Simulation summary

(101) Ti2Sr2As2OF2 surface (space group I4/mmm), TiO-terminated, with Sr beneath, from the bulk band edges by DFT (r2SCAN) → electron affinity (EA) 2.05 eV
(100) zinc blende gallium antimonide surface (space group F-43m), terminated by a half layer of Ga, with Sb beneath, from the bulk band edges by hybrid DFT (HSE06) → electron affinity (EA) 3.67 eV; vs measured: GaSb (zinc blende, F-43m): electron affinity = 4.06 eV
BaAl2O(BO3)2 (space group R32), (01-12) surface, ending in B over O, from the bulk band edges by DFT (r2SCAN) → electron affinity (EA) 0.54 eV
(110) ordered ZnSn0.5Ge0.5As2 surface (space group I-4), ZnSnAs2-terminated, with As beneath, from the bulk band edges by hybrid DFT (HSE06) → electron affinity (EA) 4.30 eV
type-I clathrate Si (space group Pm-3n), (211) surface, ending in half a plane of Si over Si, Si, 3 Si and 2 Si, from the bulk band edges by DFT (r2SCAN) → electron affinity (EA) 4.12 eV; vs measured: Si (cubic, Fd-3m): electron affinity = 4.01 eV
(11-20) ordered Ba0.5Sr0.5As surface (space group P-62m), terminated by 2 Ba, with Ba beneath, from the bulk band edges by hybrid DFT (HSE06) → electron affinity (EA) 1.02 eV
(01-12) Fe3LaBa2O9 surface (space group P-3m1), terminated by a half layer of O, with LaFeO beneath, from the bulk band edges by hybrid DFT (HSE06) → electron affinity (EA) 4.58 eV
BaZnCl4 (space group Pbcn), (010) surface, ending in 2 Cl over Ba, from the bulk band edges by r2SCAN+rVV10 → electron affinity (EA) 2.29 eV
(100) SnSrS2 surface (space group P2_1/c), S-terminated, with Sn and S beneath, from the bulk band edges by hybrid DFT (HSE06) → electron affinity (EA) 3.90 eV
(100) Mo5Bi14O36 surface (space group C2), BiO-terminated, with O beneath, from the bulk band edges by hybrid DFT (HSE06) → electron affinity (EA) 3.13 eV
(101) SnIn2ZnP4 surface (space group I-42m), terminated by a half layer of Zn, with P beneath, from the bulk band edges by hybrid DFT (HSE06) → electron affinity (EA) 4.07 eV
(0001) CaAl2O7B2 surface (space group R-3c), terminated by a half layer of Ca, with O3B beneath, from the bulk band edges by hybrid DFT (HSE06) → electron affinity (EA) -0.60 eV
(010) NiV2O10P2 surface (space group P2_1/c), P-terminated, with NiO4 beneath, from the bulk band edges by hybrid DFT (HSE06) → electron affinity (EA) 4.31 eV
Tl3V5O14 (space group P31m), (10-10) surface, ending in O over Tl, from the bulk band edges by hybrid DFT (HSE06) → electron affinity (EA) 4.87 eV
LaCrO3 (space group Pm-3m), (110) surface, ending in half a plane of O over LaCrO, from the bulk band edges by r2SCAN+U → electron affinity (EA) 2.80 eV
(110) Mg2CaF6 surface (space group C2/m), F-terminated, with F and Mg beneath, from the bulk band edges by DFT (r2SCAN) → electron affinity (EA) 1.28 eV
MoO2(NO3)2 (space group P21/c), (100) surface, ending in O over ON, from the bulk band edges by hybrid DFT (HSE06) → electron affinity (EA) 5.25 eV
Zn2TiO4 (space group P4322), (100) surface, ending in half a plane of Zn over 2 O, from the bulk band edges by DFT (r2SCAN) → electron affinity (EA) 2.94 eV
Li2La2Ti3O10 (space group I4/mmm), (101) surface, ending in Li over O, from the bulk band edges by hybrid DFT (HSE06) → electron affinity (EA) 3.32 eV
(100) cubic BTO surface (space group Pm-3m), BaO-terminated, with TiO2 beneath, from the bulk band edges by DFT (r2SCAN) → electron affinity (EA) 0.76 eV; vs measured: BaTiO3 (P4mm): electron affinity = 3.82 eV
Sr2ZnN2 (space group I4/mmm), (101) surface, ending in Sr over N, from the bulk band edges by DFT (r2SCAN) → electron affinity (EA) 0.73 eV
ZnGaON (space group Pca21), (110) surface, ending in GaN over GaN, from the bulk band edges by hybrid DFT (HSE06) → electron affinity (EA) 4.04 eV
C4H3KN2O4 (space group C2/c), (001) surface, ending in H over CO, from the bulk band edges by r2SCAN+rVV10 → electron affinity (EA) 2.90 eV
(100) NaRbS surface (space group P4/nmm), terminated by a half layer of NaRbS, with NaRbS beneath, from the bulk band edges by hybrid DFT (HSE06) → electron affinity (EA) 0.83 eV
(11-20) ordered Hg0.2Cd0.8Te surface (space group R3m), HgCd4Te5-terminated, with HgCd4Te5 beneath, from the bulk band edges by hybrid DFT (HSE06) → electron affinity (EA) 4.54 eV
(10-10) Ba2H3Br surface (space group P-3m1), terminated by a half layer of HBr, with BaH beneath, from the bulk band edges by DFT (r2SCAN) → electron affinity (EA) 1.81 eV
(01-12) IrMgF6 surface (space group R-3), terminated by a half layer of F, with 2 F and MgIr beneath, from the bulk band edges by hybrid DFT (HSE06) → electron affinity (EA) 7.27 eV
Sr6YRh(BO3)6 (space group R-3), (10-11) surface, ending in half a plane of YO2 over B, from the bulk band edges by DFT (r2SCAN) → electron affinity (EA) 2.18 eV
K3Ta3O6(BO3)2 (space group P-62m), (10-10) surface, ending in half a plane of O over K, from the bulk band edges by DFT (r2SCAN) → electron affinity (EA) 4.01 eV
(110) NiSi64 surface (space group P-43m), terminated by 16 Si, with 16 Si and 16 Si beneath, from the bulk band edges by DFT (r2SCAN) → electron affinity (EA) 4.75 eV
(110) ordered AgAlSe1.5S0.5 surface (space group C2), S-terminated, with Al beneath, from the bulk band edges by hybrid DFT (HSE06) → electron affinity (EA) 4.08 eV
(110) Zn4O3S surface (space group I-42m), Zn-terminated, with 2 O beneath, from the bulk band edges by hybrid DFT (HSE06) → electron affinity (EA) 3.99 eV